Calculated properties

An O atom (bonded to 2 Ga and 2 Zn; 2.82 Å from the defect) at interstitial H (charge +1; as a hydroxyl; nearest metals Ga at 2.5 Å, Zn at 2.5 Å, Zn at 2.7 Å, Ga at 2.7 Å and Ga at 2.8 Å) in a-InGaZnO$_4$ was studied in r²SCAN (remark: not checked against measurements; a learned potential made the glass; includes a lasting rearrangement of the glass; without the cell's charged background, about 0.2 eV higher per unit of positive charge; with the core hole its sign may differ), where its O 1s binding energy shift in the initial-state approximation, relative to the O mean in the pristine film equals 1.05 eV and its ΔE$_B$(O 1s, initial state) with respect to the same site in the defect-free cell equals 0.46 eV.

An O atom (bonded to 4 In; 3.05 Å from the defect) at interstitial H (charge -1; as H on metal; nearest metals In at 1.9 Å, In at 2.0 Å, In at 2.9 Å, In at 3.1 Å and In at 3.1 Å) in a-In$_2$O$_3$ was studied in r²SCAN (remark: not checked against measurements; a learned potential made the glass; usually not the lowest form at this charge; without the cell's charged background, about 0.2 eV higher per unit of positive charge; with the core hole its sign may differ), where its O 1s binding energy shift in the initial-state approximation, relative to the O mean in the pristine film equals 0.05 eV and its ΔE$_B$(O 1s, initial state) with respect to the same site in the defect-free cell equals -0.09 eV.

An O atom (bonded to 2 In, 1 Ga and 1 Zn; 2.83 Å from the defect) at an O vacancy (charge 0; the missing O was bonded to 1 In, 1 Ga and 1 Zn; nearest metals Ga at 1.4 Å, In at 1.8 Å, Zn at 2.4 Å, Zn at 3.2 Å and Zn at 3.3 Å) in amorphous In-Ga-Zn oxide (In:Ga:Zn = 1:1:2) was studied in r²SCAN (remark: not checked against measurements; a learned potential made the glass; with the core hole its sign may differ), where its O 1s binding energy shift in the initial-state approximation, relative to the O mean in the pristine film equals 0.16 eV and its ΔE$_B$(O 1s, initial state) with respect to the same site in the defect-free cell equals -0.10 eV.

An O atom (bonded to 4 In; 2.52 Å from the defect) at an O vacancy holding one H (charge -1; as H on metal; the missing O was bonded to 4 In; nearest metals Ga at 1.6 Å, In at 2.2 Å, In at 2.3 Å, In at 2.6 Å and In at 3.7 Å) in amorphous In-Ga oxide (In:Ga = 3:1) was studied in r²SCAN (remark: not checked against measurements; a learned potential made the glass; it may ionize in a larger cell; metals trap two of the electrons, and in HSE06 such forms are almost never as stable as charge +1; without the cell's charged background, about 0.2 eV higher per unit of positive charge; with the core hole its sign may differ), where its O 1s binding energy shift in the initial-state approximation, relative to the O mean in the pristine film equals 0.28 eV and its ΔE$_B$(O 1s, initial state) with respect to the same site in the defect-free cell equals 0.09 eV.

An O atom (bonded to 1 Ga and 3 Zn; 3.19 Å from the defect) at an O vacancy (charge 0; the missing O was bonded to 1 Ga and 2 Zn; nearest metals Zn at 1.5 Å, Ga at 1.6 Å, Zn at 1.8 Å, Zn at 3.4 Å and In at 3.6 Å) in amorphous 1:1:4 indium-gallium-zinc oxide was studied in r²SCAN (remark: not checked against measurements; a learned potential made the glass; with the core hole its sign may differ), where its O 1s binding energy shift in the initial-state approximation, relative to the O mean in the pristine film equals 0.23 eV and its ΔE$_B$(O 1s, initial state) with respect to the same site in the defect-free cell equals -0.01 eV.

Within r²SCAN, an O atom (bonded to 1 In and 3 Ga; 3.47 Å from the defect) at interstitial H (charge -1; as H on metal; nearest metals Ga at 1.6 Å, In at 1.8 Å, Ga at 3.3 Å, In at 3.3 Å and In at 3.5 Å) in amorphous In-Ga oxide (In:Ga = 1:1) (remark: not checked against measurements; a learned potential made the glass; usually not the lowest form at this charge; includes a lasting rearrangement of the glass; without the cell's charged background, about 0.2 eV higher per unit of positive charge; with the core hole its sign may differ) is found to have an O 1s binding energy shift in the initial-state approximation, relative to the O mean in the pristine film of -0.11 eV and a ΔE$_B$(O 1s, initial state) with respect to the same site in the defect-free cell of -0.20 eV.

Within r²SCAN, an O atom (bonded to 2 In and 2 Zn; 3.10 Å from the defect) (the higher in shift of 2 such) at an O vacancy (charge 0; the missing O was bonded to 3 In and 1 Zn; nearest metals Zn at 1.6 Å, In at 2.0 Å, In at 2.2 Å, In at 2.4 Å and In at 3.6 Å) in amorphous 5:1:3 indium-gallium-zinc oxide (remark: not checked against measurements; a learned potential made the glass; it may ionize in a larger cell; with the core hole its sign may differ) is found to have an O 1s binding energy shift in the initial-state approximation, relative to the O mean in the pristine film of 0.24 eV and a ΔE$_B$(O 1s, initial state) with respect to the same site in the defect-free cell of 0.00 eV.

Within r²SCAN, an O atom (bonded to 3 In and 1 Zn; 3.07 Å from the defect) at an O vacancy holding one H (charge -1; as H on metal; the missing O was bonded to 3 In and 1 Ga; nearest metals In at 1.6 Å, In at 1.7 Å, In at 2.5 Å, In at 3.3 Å and In at 3.4 Å) in amorphous 4:1:1 indium-gallium-zinc oxide (remark: not checked against measurements; a learned potential made the glass; it may ionize in a larger cell; metals trap two of the electrons, and in HSE06 such forms are almost never as stable as charge +1; without the cell's charged background, about 0.2 eV higher per unit of positive charge; with the core hole its sign may differ) is found to have an O 1s binding energy shift in the initial-state approximation, relative to the O mean in the pristine film of -0.26 eV and a ΔE$_B$(O 1s, initial state) with respect to the same site in the defect-free cell of -0.22 eV.

Within r²SCAN, an O atom (bonded to 2 In and 1 Ga; 3.69 Å from the defect) at interstitial H (charge -1; as a hydroxyl; nearest metals Ga at 2.4 Å, Zn at 2.6 Å, Zn at 2.6 Å, In at 2.8 Å and Ga at 2.9 Å) in amorphous 2:2:1 indium-gallium-zinc oxide (remark: not checked against measurements; a learned potential made the glass; it may ionize in a larger cell; metals trap two of the electrons, and in HSE06 such forms are almost never as stable as charge +1; without the cell's charged background, about 0.2 eV higher per unit of positive charge; with the core hole its sign may differ) is found to have an O 1s binding energy shift in the initial-state approximation, relative to the O mean in the pristine film of -0.86 eV and a ΔE$_B$(O 1s, initial state) with respect to the same site in the defect-free cell of -0.02 eV.

An O atom (bonded to 3 In and 1 Zn; 2.93 Å from the defect) at an O vacancy holding one H (charge +1; as H on metal; the missing O was bonded to 2 In and 2 Zn; nearest metals In at 2.1 Å, Zn at 2.2 Å, In at 2.5 Å, Zn at 2.7 Å and Zn at 2.7 Å) in amorphous oxide of In and Zn in the atomic ratio 1:3 was studied in r²SCAN (remark: not checked against measurements; a learned potential made the glass; without the cell's charged background, about 0.2 eV higher per unit of positive charge; with the core hole its sign may differ), where its O 1s binding energy shift in the initial-state approximation, relative to the O mean in the pristine film equals -0.11 eV and its ΔE$_B$(O 1s, initial state) with respect to the same site in the defect-free cell equals 0.04 eV.

Within r²SCAN, an O atom (bonded to 4 Ga; to 3 Ga without the defect; 3.82 Å from the defect) at interstitial H (charge -1; as a hydroxyl; nearest metals Ga at 2.4 Å, Ga at 2.4 Å, Ga at 2.5 Å, Ga at 2.8 Å and Ga at 3.2 Å) in a-Ga$_2$O$_3$ (remark: not checked against measurements; a learned potential made the glass; metals trap two of the electrons, and in HSE06 such forms are almost never as stable as charge +1; includes a lasting rearrangement of the glass; without the cell's charged background, about 0.2 eV higher per unit of positive charge; with the core hole its sign may differ) is found to have an O 1s binding energy shift in the initial-state approximation, relative to the O mean in the pristine film of 0.26 eV and a ΔE$_B$(O 1s, initial state) with respect to the same site in the defect-free cell of -0.02 eV.

Within r²SCAN, an O atom (neighbours In at 2.09 Å (which has 6 O), In at 2.14 Å (6 O), In at 2.23 Å (5 O); 2.82 Å from the defect) at interstitial H (charge -1; as H on metal; nearest metals Zn at 1.7 Å, In at 1.9 Å, Zn at 2.5 Å, Zn at 3.2 Å and In at 3.3 Å) in amorphous oxide of In and Zn in the atomic ratio 1:1 (remark: not checked against measurements; a learned potential made the glass; usually not the lowest form at this charge; without the cell's charged background, about 0.2 eV higher per unit of positive charge; with the core hole its sign may differ) is found to have an O 1s binding energy shift in the initial-state approximation, relative to the O mean in the pristine film of -0.68 eV and a ΔE$_B$(O 1s, initial state) with respect to the same site in the defect-free cell of -0.69 eV.